Computed values

DFT-LDA gives TaWO4 (space group P-6m2) (remark: doubtful) a density of states within about 0.4 eV of the Fermi level of 0.341 states/eV per atom. vdW-DF2 predicts that the point defect Pt_Pd in CsCl-type LiPd (1 out of 16) (remark: doubtful: it includes the strain energy of another functional's geometry) has a substitution energy of -0.2 eV. DFT (PBE) predicts that monoclinic Bi8O8Te3Se (space group C2/m) (remark: doubtful: it includes the strain energy of another functional's geometry) has an energy of mixing from Bi2O2Se and Bi2O2Te in the I4/mmm structure of 5.269 meV/atom. DFT (PBEsol) gives monoclinic ordered Sn0.5Si4.5C (space group Cm) a lattice constant a of 12.23 Å, a lattice constant b of 3.589 Å and a lattice constant c of 10.34 Å.